DFT results

- La3AuZn3 in No. 44: r²SCAN states at Fermi level with spin-orbit coupling 0.89 per eV per atom